First-principles data

Task: estimate the r²SCAN result for helium trapped by the osmium vacancy in OsAl (Pm$\bar{3}$m) (He coordinated by 8 Al and 6 Os).
Answer: He LVM energy (lowest of 3 modes, fixed host) 57 meV, ħω_2 of He in the frozen host (ω$_1$ ≤ ω$_2$ ≤ ω$_3$) 57 meV and energy of the highest of the three local vibrational modes of He in a frozen host lattice 57 meV

Q: What does r²SCAN give for the point defect He$_\text{i}$ in trimolybdenum silicide (Mo$_3$Si) (Pm$\bar{3}$n) (another low-energy site, He coordinated by 3 Mo and 1 Si, 1.66 Å from the closest ideal Si lattice site)?
A: The He LVM energy (lowest of 3 modes, fixed host) is 50 meV, the ħω_2 of He in the frozen host (ω$_1$ ≤ ω$_2$ ≤ ω$_3$) is 65 meV and the energy of the highest of the three local vibrational modes of He in a frozen host lattice is 88 meV.

Q: What does r²SCAN give for He$_\text{i}$ migration in tungsten mononitride (WN) (Pm$\bar{3}$m) (at the energy maximum along the 3D migration pathway, He 6-fold coordinated by N, host N pushed off regular sites)?
A: The He LVM energy (lowest of 3 modes, fixed host) is 47 meV, the ħω_2 of He in the frozen host (ω$_1$ ≤ ω$_2$ ≤ ω$_3$) is 84 meV and the energy of the highest of the three local vibrational modes of He in a frozen host lattice is 86 meV.

Task: estimate the r²SCAN result for helium trapped by the silicon vacancy in tungsten silicide (WSi$_2$) (I4/mmm) (He coordinated by 9 Si and 5 W).
Answer: He LVM energy (lowest of 3 modes, fixed host) 58 meV, ħω_2 of He in the frozen host (ω$_1$ ≤ ω$_2$ ≤ ω$_3$) 58 meV and energy of the highest of the three local vibrational modes of He in a frozen host lattice 86 meV